First-principles data

With rev-vdW-DF2, we obtain for the reaction Si2Cl6* → 2 SiCl3* on Si-terminated CoSi2(111) precovered with 3.4 (Cp) per nm² (surface cell area 1.49 nm²) (remark: the layer rearranges into a higher form than its reference, and a lower one may exist; the search may have missed a lower arrangement of the layer; the barrier may be too low, as DFT didn't follow the whole path; DFT didn't follow the whole path) a breaking Si–Si bond length in the transition state of 3.04 angstrom, a magnitude of the imaginary frequency at the transition state in the rigid-slab approximation of 79 cm-1, a transition-state net Bader charge of the adsorbate of -1.06 e and a zero-point energy contribution to the forward activation barrier of -0.05 eV.
Calculations on the elementary step Si2H6_ad → 2 SiH3_ad on Mo(321) with a F precoverage of 10.8 × 10¹⁴ atoms/cm² (surface cell area 1.11 nm²) with rev-vdW-DF2 (remark: the layer rearranges into a higher form than its reference, and a lower one may exist; the barrier may be too low, as DFT didn't follow the whole path) yield a breaking Si–Si bond length in the transition state of 3.10 angstrom, a magnitude of the imaginary frequency at the transition state in the rigid-slab approximation of 81 cm-1, a transition-state net Bader charge of the adsorbate of -0.41 e and a zero-point energy contribution to the forward activation barrier of -0.01 eV.
With rev-vdW-DF2, we obtain for the reaction Si2Cl6* → 2 SiCl3* on Ni/Si-terminated NiSi(111) precovered with 1.9 acac per nm² (1.54 nm² cell, acac: acetylacetonate) (remark: DFT didn't follow the whole path; further bonds break past the saddle) a breaking Si–Si bond length in the transition state of 3.04 angstrom, a magnitude of the imaginary frequency at the transition state in the rigid-slab approximation of 90 cm-1, a transition-state net Bader charge of the adsorbate of -1.02 e and a zero-point energy contribution to the forward activation barrier of -0.05 eV.